Simulation summary

niobium(IV) carbide (space group Immm) | LDA (VWN) | density of states within about 0.4 eV of the Fermi level 0.371 states/eV per atom
copper(110) slab, 7.5 Å film | DFT-PBE (remark: doubtful) | density of states within about 0.2 eV of the Fermi level 0.343 states/eV per atom
SiO2 (space group Pna21), (100) surface, 10.2 Å film | DFT-r2SCAN | ionization energy 7.17 eV; vs lab value: SiO2 (amorphous): ionisation energy 9.4 eV
AgTeSe2 (space group I4/mmm) | revPBE+D3(BJ) | bulk modulus 76 GPa